First-principles data

rev-vdW-DF2 predicts that B3N2As [R32] has a direction-averaged hole mass mh (harmonic mean) of 1.060 m0, an isotropic shear modulus μ (Hill approximation) of 35.75 GPa, a Hill Young's modulus EH of 88.47 GPa, an elastic stiffness c11 of 321.9 GPa and an elastic stiffness c12 of 46.80 GPa.
TASK gives CsBiS2 [R-3m, no. 166] a direction-averaged hole mass mh (harmonic mean) of 1.038 m0.
DFT (r2SCAN) predicts that Sc3In3GaN7 [R3m] has a direction-averaged hole mass mh (harmonic mean) of 0.495 m0.
DFT (r2SCAN) gives SnSi2P3 [P1] a direction-averaged hole mass mh (harmonic mean) of 0.367 m0.
r2SCAN+D3(BJ) gives SrIn2SnO6 [R3] (remark: doubtful) a direction-averaged hole mass mh (harmonic mean) of 3.525 m0.
rev-vdW-DF2 gives TiSn3S4Se4 [P3m1] (remark: doubtful: the gap is so narrow that the bands may be inverted) a direction-averaged hole mass mh (harmonic mean) of 0.469 m0.
DFT (r2SCAN) predicts that Na2Ga2S3Se [C2, no. 5] has a direction-averaged hole mass mh (harmonic mean) of 0.649 m0.
HLE16 gives K3Ag2AuCl6 [C2/m, no. 12] (remark: doubtful) a direction-averaged hole mass mh (harmonic mean) of 3.845 m0.
r2SCAN+D3(BJ) gives Mg2AsSbO6 [R-3, no. 148] a direction-averaged hole mass mh (harmonic mean) of 1.195 m0.
HLE16 predicts that LiMgP [P6_3mc, no. 186] has a direction-averaged hole mass mh (harmonic mean) of 0.640 m0.
AM05 predicts that Zn5CdTe6 [P31m] has a direction-averaged hole mass mh (harmonic mean) of 0.230 m0 and a ΔH_mix relative to ZnTe (P63mc) and CdTe (P63mc) of 1.828 meV/atom.
DFT (PBEsol) predicts that Al2Ga2GeSb2Te [C2, no. 5] has a direction-averaged hole mass mh (harmonic mean) of 0.224 m0, an isotropic shear modulus μ (Hill approximation) of 29.44 GPa, a Hill Young's modulus EH of 74.33 GPa, a highest zone-center phonon frequency of the computed cell of 349.4 cm-1, a ΔH_mix relative to Ga4GeSb2Te (I-42m) and Al4GeSb2Te (I-42m) of 2.140 meV/atom and a Poisson's ratio (Voigt–Reuss–Hill average) of 0.263.
HISS predicts that In2GaAlP3Sb [Cm, no. 8] has a direction-averaged hole mass mh (harmonic mean) of 0.218 m0, a highest zone-center phonon frequency of the computed cell of 397.9 cm-1 and a ΔH_mix relative to In3AlP3Sb (R3m) and Ga3AlP3Sb (R3m) of 13.05 meV/atom.
DFT (LDA) predicts that MgInNO [Pmc2_1, no. 26] (remark: doubtful) has a direction-averaged hole mass mh (harmonic mean) of 1.437 m0.
DFT (PBEsol) gives SrHfF6 [Fm-3m, no. 225] (remark: doubtful) a direction-averaged hole mass mh (harmonic mean) of 5.996 m0.
DFT (PBEsol) gives MgY2SiO6 [I4/m, no. 87] (remark: doubtful) a direction-averaged hole mass mh (harmonic mean) of 2.088 m0.
AK13 predicts that KInSiGeO6 [C2, no. 5] (remark: doubtful) has a direction-averaged hole mass mh (harmonic mean) of 5.076 m0.
MS1 gives KLaTl2I6 [R3, no. 146] a direction-averaged hole mass mh (harmonic mean) of 1.087 m0.
LDA+U gives AuIrO2 [P63/mmc] a direction-averaged hole mass mh (harmonic mean) of 2.686 m0, an isotropic shear modulus μ (Hill approximation) of 46.53 GPa, a Hill Young's modulus EH of 130.4 GPa, an elastic stiffness c11 of 282.9 GPa and an elastic stiffness c12 of 156.2 GPa.
SOGGA11 predicts that KCu2VO4 [I-42m, no. 121] has a direction-averaged hole mass mh (harmonic mean) of 1.288 m0.
DFT (PBEsol) predicts that K2ZnZrS4 [P2/m, no. 10] has a direction-averaged hole mass mh (harmonic mean) of 0.567 m0, an isotropic shear modulus μ (Hill approximation) of 20.31 GPa, a Hill Young's modulus EH of 53.55 GPa, a Poisson's ratio (Voigt–Reuss–Hill average) of 0.319 and a longitudinal sound velocity vl (polycrystalline) of 4.736 km s⁻¹.
vdW-DF3-opt2 gives Mg2Zn3Se3Te2 [R3m, no. 160] a direction-averaged hole mass mh (harmonic mean) of 0.298 m0.
DFT (r2SCAN) gives GaPbIO6 [P312, no. 149] a direction-averaged hole mass mh (harmonic mean) of 0.651 m0.
r2SCAN+D3(BJ)-ATM gives Rb2NbO3F [I4mm, no. 107] a direction-averaged hole mass mh (harmonic mean) of 1.663 m0.
DFT (r2SCAN) gives Mg6SSe2Te3 [Pm, no. 6] (remark: doubtful) a direction-averaged hole mass mh (harmonic mean) of 0.707 m0.
DFT (LDA) predicts that HgSc2Se4 [P-42m, no. 111] has a direction-averaged hole mass mh (harmonic mean) of 1.176 m0, an isotropic shear modulus μ (Hill approximation) of 8.56 GPa, a Hill Young's modulus EH of 23.43 GPa, an elastic stiffness c11 of 36.46 GPa and an elastic stiffness c12 of 28.20 GPa.
WC predicts that Be3ZnSe3Te [Pm, no. 6] has a direction-averaged hole mass mh (harmonic mean) of 0.335 m0.
DFT (LDA) predicts that Bi2P2Te4IBr3 [Cm, no. 8] has a direction-averaged hole mass mh (harmonic mean) of 0.613 m0.
DFT (PBEsol) predicts that LiCd2GaSe4 [I-4, no. 82] has a direction-averaged hole mass mh (harmonic mean) of 0.337 m0, an isotropic shear modulus μ (Hill approximation) of 16.53 GPa, a Hill Young's modulus EH of 44.13 GPa, an elastic stiffness c11 of 58.63 GPa and an elastic stiffness c12 of 39.39 GPa.
hybrid DFT (HSE06) predicts that Mg2SiGeSe6 [R3, no. 146] has a direction-averaged hole mass mh (harmonic mean) of 0.476 m0 and a ΔH_mix relative to MgGeSe3 (R-3) and MgSiSe3 (R-3) of 1.160 meV/atom.
SCAN predicts that AlB2PAs2 [Imm2, no. 44] has a direction-averaged hole mass mh (harmonic mean) of 0.264 m0.
hybrid DFT (HSE06) gives Y3SeS2F3 [R32, no. 155] a direction-averaged hole mass mh (harmonic mean) of 0.582 m0 and a ΔH_mix relative to YSeF (P-6m2) and YSF (P-6m2) of 6.874 meV/atom.